We ran r2SCAN+rVV10 on the band of the bend of OH bonded to Mg and Si (mixed with the Si-O stretch of OH bonded to Mg and Si; the lower in wavenumber of 2 such; one mode per cell) at the reacting site after the step Mg-O-H* + HfCl4 → Mg-O-HfCl3* + HCl (earlier: MgCp2 binds at O-H and loses Cp as CpH, then H2O replaces the grafted group's Cp with OH, releasing CpH) on α-cristobalite SiO2(101) with 4.9 single silanols per nm² (1.6 nm² cell) (remark: the product may have lower forms) and found that its relative weight of the specified vibration in the band is 64 %. We ran DD-RSH-CAM on Ti on Ga's site in luzonite Ga3AlAs4 [P-43m] (an ordered alloy) (remark: this method missed its lab check) and found that its highest stable charge state is 1 e and its lower end of the stable charge-state range is -1 e. When Os_Hf in monoclinic hafnium(IV) oxide (charge +2, spin 1, about C1 symmetry, nucleus: Os with 7 O at 1.88 to 2.09 Å, part of the defect and with the most spin) is calculated with r2SCAN on HSE06 geometries (remark: transition-metal guests' couplings missed their lab check; the orbital term is left out, and may be large; the isotropic part lacks core polarization; in a test radical the isotropic part was over 25% off the all-electron value), the ¹⁸⁹Os anisotropic hyperfine parameter b (A∥ = a + 2b) is 20.8 MHz. When the Y_Al–Vac_O center in sapphire (aluminum(III) oxide) (charge +1, spin 1/2, about C1 symmetry, nucleus: O with 4 Al at 1.88 to 2.09 Å, 1.94 Å from the atom with the most spin) is calculated with PBEsol on HSE06 geometries, the isotropic hyperfine interaction with the oxygen-17 nucleus is -17.1 MHz, the ¹⁷O anisotropic HFCC A_aniso (A∥ = A_iso + 2A_aniso) is -3.80 MHz, the e²qQ/h for ¹⁷O is 1.04 MHz and the spin density integrated over the atom's Voronoi cell is 0.030 electrons. We ran harmonic transition-state theory on RPBE//rev-vdW-DF2 on the formation of SiH₃SiH₂SiH₂* and H* from Si₃H₈* on the Co/Si-terminated CoSi(100) slab with PF₃ preadsorbed at a surface density of 4.3 nm⁻² (slab area 1.17 × 10⁻¹⁴ cm² per cell) (remark: an adsorbed state may be short-lived) and found that its log10 of the backward rate constant in site⁻¹ s⁻¹ at 300 °C and unit coverages is 12.4. When the reaction Ge-Ge + HCl → Ge-Cl + H-Ge of one molecule with one Ge-Ge bond in non-crystalline GeSe (at one 2.5 Å bond picked as typical, with the attacked Ge bonded to 3 Se and 1 Ge, and the leaving Ge to 4 Ge at angles of 82°, 107° and 112° to the bond, at the transition state) is calculated with r2SCAN+rVV10 (remark: a learned potential made the glass; other bonds change too), the imaginary frequency ωi of the unstable mode in an otherwise rigid glass is 840 1/cm, the distance of the leaving Ge from the Ge under attack is 2.83 Å, the internuclear distance r between the attacked germanium and the chlorine of the attacking molecule is 2.97 Å, the separation between the incoming molecule's Cl and the transferred H is 1.84 Å and the distance between the leaving Ge and the transferred H is 1.96 Å. We ran r²SCAN on an O atom (bonded to 3 In and 1 Ga; 3.55 Å from the defect) at interstitial H (charge -1; as a hydroxyl; nearest metals In at 2.6 Å, Zn at 2.6 Å, In at 2.7 Å, Ga at 2.8 Å and Ga at 3.0 Å) in amorphous mixed oxide of indium, gallium and zinc in the atomic proportions 3:2:1 (remark: such values missed their lab check; a learned potential made the glass; it may ionize in a larger cell; metals trap two of the electrons, and in HSE06 such forms are almost never as stable as charge +1) and found that its ¹⁷O quadrupole coupling constant (C_Q) is 1.55 MHz and its EFG asymmetry parameter η is 0.78. When one N2 molecule in non-crystalline Al₃O₃N is calculated with rev-vdW-DF2 on r2SCAN+rVV10 geometries (remark: not checked against measurements; a learned potential made the glass; for the intact gas, which may also react with the glass; in some cells the gas is partly an ion, which semilocal DFT favours, or one of the path's saddles is unconfirmed, so the barrier may be too low, or a lower path may be missing), the median permeation barrier over 5 cells (highest point on the lowest-barrier path through the glass, relative to the free gas) is 4.94 eV and the median of ETS − E_min for diffusion over 5 cells (TS: highest point of the easiest path through the glass, min: lowest-energy site) is 3.09 eV. We ran r2SCAN+rVV10 on isolated rhenium adatom on an unsupported 2H-MoS₂ monolayer (remark: the same atoms are lower as another defect; such values missed their lab check) and found that its (0/−) defect level above the top of the valence band is 1.53 eV, its (0/−) defect level below the bottom of the conduction band is 0.24 eV and its CTL (0/-1) w.r.t. vacuum is -4.63 eV. We ran GGA-PBEsol on the band of the antisymmetric deformation of CH3 bonded to C (4 modes per cell) at the reacting site after the step AlMe2(OiPr) → AlMe(OiPr)* + Me* on clean Mo(110) surface (computational cell 1.1 nm² in area) (remark: not checked against measurements; the product may have lower forms) and found that its IR intensity per cell with the field normal to the surface is 5.8 km/mol. We ran r2SCAN+rVV10 on the etch step (*Si)(*SiH)SiF2 + H2O2(g) → (*SiH)SiF2(OH) + *Si(OH) (H2O2 breaking the Si-Si back bond; once the site has reacted with 1 HF) on Si(110) surface with each topmost Si atom bonded to one H atom (simulation box with 1.25 nm² in-plane area) and found that its outward dipole difference per cell, μ_final − μ_initial, between the surfaces after and before the step, with any gaseous product desorbed is 0.06 e Å. When the reaction O(g) → O(surface) on 4H-SiC(0001̄) surface with every top C atom bearing one H, once 24.4 O/nm² have been adsorbed (periodic surface cell, 0.98 nm² in area) is calculated with HSE06//r2SCAN+rVV10 (remark: r2SCAN+rVV10 missed its lab check on metals; a rebuilt layer, which a real surface needn't reach; on the hexagonally stacked one of this polytype's two terraces), the ΔEr averaged over coverage from 0 to this value is -5.73 eV. We ran rev-vdW-DF2//r2SCAN+rVV10 on the reaction O-In(acac)2* + H2O → O-In(OH)(acac)* + Hacac (co-reactant's ligand exchange; following O-H* + In(acac)3 → O-In(acac)2* + Hacac; the grafted In is bonded to two O of the surface) on amorphous InGaZnO₄ with a surface OH concentration of 6.9 per nm² (slab model with a 1.16 nm² lateral cell) (remark: not checked against measurements; one patch of a glass that a learned potential made) and found that its ΔE_rxn from the separated reactants to the separated products, at the most favourable site found is 0.30 eV. When the reaction Al(dmap)I2* → AlI2* + dmap* on Al/Cu-terminated η2-CuAl(001) (axes b < c < a) (dmap: 1-dimethylamino-2-propoxide) is calculated with r2SCAN+rVV10//rev-vdW-DF2 (remark: this method puts whole depositions too far uphill), the energy of reaction with all species adsorbed separately is 0.60 eV. We ran HSE06 on r2SCAN geometries on a Ga atom (bonded to 4 O at 1.83 to 1.89 Å) (the highest in coupling of 3 such) in amorphous mixed oxide of indium, gallium and zinc in the atomic proportions 1:3:6 (sample 5, generated by quenching, no defect introduced) (remark: such values missed their lab check; a learned potential made the glass) and found that its ⁷¹Ga C_Q is 14.8 MHz. We ran PBEsol on HSE06 geometries on the Mn_Ga–Zn_Ga center in gallium mononitride (GaN) (charge +1, spin 1, about Cs symmetry, nucleus: Ga with 4 N at 1.92 to 2.02 Å, 3.19 Å from the atom with the most spin, mean of 2 alike) and found that its nuclear quadrupole coupling constant (NQCC) of gallium-69 is 25.7 MHz and its spin density integrated over the atom's Voronoi cell is 0.012 electrons. We ran harmonic transition-state theory on rev-vdW-DF2 on the step from cyclo[C(CH₃)(O)CHCHCHCH]* and O* (initial state) to cyclo[C(CH₃)(O)CHCCHCH]* and OH* (final state) on the Rh(100) facet (remark: this method missed its lab check on barriers) and found that its log10 of the forward reaction rate per site in s⁻¹ at unit coverages and 200 °C is -1.1, its log10 of the forward reaction rate per site in s⁻¹ at unit coverages and 300 °C is 1.3, its log10 of the forward reaction rate per site in s⁻¹ at unit coverages and 400 °C is 3.0 and its log10 of the backward rate constant in site⁻¹ s⁻¹ at 300 °C and unit coverages is 4.8. When a C atom (in C7H9; bonded to H and 2 C; C-C 1.39 to 1.40 Å) of the adsorbed product of the step Ru(EtCp)2 → Ru(EtCp)* + EtCp* on Ir(111), with a quarter layer of O in fcc hollows (2×2) (coverage 0.98 per nm²) is calculated with RPBE ΔSCF on r2SCAN+rVV10 geometries (remark: not checked against measurements; the product may have lower forms), the core-level C 1s binding-energy shift (relative to C bonded to H, 2 C and Ru in gaseous Ru(EtCp)2, the lower in binding energy of 2 such, after adding the adsorbate-free surface's work function) is -0.49 eV. We ran r2SCAN+rVV10 on an isolated In atom on suspended defect-free single-layer h-BN, strained 4% biaxially in tension (adatom at its binding site) and found that its Bader charge of In is 0.09 e, its site-projected moment of In (Hirshfeld scheme) is 0.76 Bohr magnetons, its total spin moment M_tot is 1 Bohr magnetons, its shortest In–N distance d_min is 2.90 Å and its shortest In–B distance d_min is 3.17 Å. When an In atom (bonded to 6 O at 2.10 to 2.30 Å) in amorphous mixed oxide of indium, gallium and zinc in the atomic proportions 2:1:3 (sample 6, generated by quenching, no defect introduced) is calculated with r²SCAN (remark: such values missed their lab check, which had only other elements; a learned potential made the glass), the C_Q(¹¹⁵In) is -102 MHz and the EFG asymmetry parameter η is 0.45. We ran HISS on As_O in zinc monoxide (ZnO) (spin state with total moment 2 μB for defect charge +1 and 1 μB for defect charge 0) (remark: such values missed their lab check) and found that its lattice relaxation energy in charge state +1, starting from the relaxed structure of charge state 0 is 0.74 eV, its electron–phonon coupling strength (Huang–Rhys factor) in charge state +1, from the geometry of charge state 0 is 25, its 1D effective phonon energy ħΩ, charge +1, +1/0 CCD is 24 meV, its lattice relaxation energy in charge state 0, starting from the relaxed structure of charge state +1 is 0.77 eV, its electron–phonon coupling strength (Huang–Rhys factor) in charge state 0, from the geometry of charge state +1 is 23 and its 1D effective phonon energy ħΩ, charge 0, +1/0 CCD is 28 meV. We ran RPBE//r2SCAN+rVV10 on the reaction OH(surface) + 1/2 Cl2(g) → Cl(surface) + 1/2 O2(g) + 1/2 H2(g) on rearranged hydroxylated hexagonal La₂O₃(0001) surface with OH groups, after substitution of Cl for 2.5 OH per nm² (periodic surface cell, 1.20 nm² in area) (remark: not checked against measurements; a rebuilt layer, which a real surface needn't reach) and found that its ΔEr averaged over coverage from 0 to this value is 0.41 eV. We ran rev-vdW-DF2 on an ordered monolayer of the amine C18H39N (R-NH2 → RNH2*, R = octadecyl) on bare tetragonal SrTiO3(001), TiO2-ended (packing density 3.3 molecules/nm², 1 per supercell) (remark: this kind of calculation missed its lab check) and found that its adlayer thickness from the outermost atom of the uncoated surface to that of the adsorbates, disregarding hydrogen is 15.2 Å. When the Be_Ga–Fe_Ga center in β-gallium sesquioxide [C2/m, no. 12] (lowest-energy structure taken separately for each charge) is calculated with DD-r2SCAN (remark: the supercell may bias an open shell's anisotropy; not checked against measurements), the biaxial strain coefficient of the formation energy ((001) plane, tensile strain positive) in charge state +1, Fermi energy at the valence-band maximum is 259 meV/% and the formation energy change per unit tensile strain under [100] uniaxial stress, q = +1, EF at the valence band maximum is 68 meV/%.